DFT results

hexagonal ThBeSi in P-6m2; r2SCAN+rVV10; formation energy from the elements: -0.68 eV atom⁻¹